Simulation summary

With r2SCAN+rVV10, we obtain for the band of the scissor of CH2 bonded to C and N (mixed with the antisymmetric deformation of CH3 bonded to C; the lower in wavenumber of 2 such; one mode per cell) at the reacting site before the step N-Hf(NH2)(NEtMe)2* + NH3 → N-Hf(NH2)2(NEtMe)* + HNEtMe (earlier: Hf(NEtMe)4 binds at N-H and loses NEtMe as HNEtMe, then NH3 replaces the grafted group's NEtMe with NH2, releasing HNEtMe) on NH2/NH-terminated β-Si3N4(0001) (6.0 NH2 nm⁻², 6.0 NH nm⁻²) (A_cell = 1.5 nm²) a share of the assigned vibration in the band of 74 %.
Calculations on the band of the umbrella of CH3 bonded to N (mixed with the antisymmetric deformation of CH3 bonded to Mo and Si; 2 modes per cell) at the reacting site after the step SiMe3(NMe2) → SiMe3* + NMe2* on bare Mo(110) (1.1 nm² cell) with r2SCAN+rVV10 (remark: the product may have lower forms) yield a share of the assigned vibration in the band of 70 %.
With r2SCAN+rVV10, we obtain for the band of the symmetric Si-N stretch of NH bonded to two Si (one mode per cell) on amorphous Si2N2O with 1.7 NH2/nm², 3.4 OH/nm² and 3.4 NH/nm² (A_cell = 1.2 nm²) (remark: one small patch, and a learned potential made the glass; less sure, as it couples to atoms that were held) a share of the assigned vibration in the band of 63 %.
With r2SCAN+rVV10, we obtain for the band of the umbrella of CH3 bonded to O (mixed with the antisymmetric deformation of CH3 bonded to C; antisymmetric deformation of CH3 bonded to O; one mode per cell) at the reacting site after the step Si-H* + Hf(MeCp)2Me(OMe) → Si-Hf(MeCp)2(OMe)* + CH4 on Si(100)-(2×1), with one H on each dimer atom (1.2 nm² cell) (remark: the product may have lower forms) a share of the assigned vibration in the band of 61 %.
Calculations on the band of the rock of CH3 bonded to C (mixed with the twist of CH2 bonded to C and Mo; the higher in wavenumber of 2 such; one mode per cell) at the reacting site after the step O-MoCl4* + BEt3 → O-MoEtCl3* + BEt2Cl (earlier: MoCl5 binds at O-H and loses Cl as HCl) on α-cristobalite SiO2(101) with 4.9 single silanols per nm² (1.6 nm² cell) with r2SCAN+rVV10 (remark: the product may have lower forms) yield a share of the assigned vibration in the band of 51 %.
Calculations on the band of the bend of CH bonded to two C and Ru (the 6th highest in wavenumber of 7 such; one mode per cell) at the reacting site after the step Ru(chd)(CO)3 → Ru(chd)(CO)2* + CO (chd = 1,3-cyclohexadiene) on hydroxylated (0001) surface of α-Al2O3 at a bridging OH coverage of 15.3 nm⁻² (A_cell = 1.4 nm²) with r2SCAN+rVV10 (remark: the product may have lower forms) yield a share of the assigned vibration in the band of 44 %.
Calculations on the band of the rock of CH3 bonded to Si (the highest in wavenumber of 3 such; 3 modes per cell) at the reacting site after the step SiMe3(NMe2) → SiMe3* + NMe2* on bare β-Ga2O3(010) (1.4 nm² cell) with r2SCAN+rVV10 (remark: the product may have lower forms) yield a share of the assigned vibration in the band of 70 %.
With r2SCAN+rVV10, we obtain for the band of the symmetric stretch of H bonded to B and Ge (mixed with the antisymmetric stretch of H bonded to B and Ge; one mode per cell) at the reacting site after the step B2H6(g) → BH3* + BH3(g) (at the two atoms of one dimer (bare Ge and bare Ge)) on otherwise H-terminated Ge(001)-2×1 (A_cell = 2.6 nm²) (remark: the product may have lower forms) a share of the assigned vibration in the band of 76 %.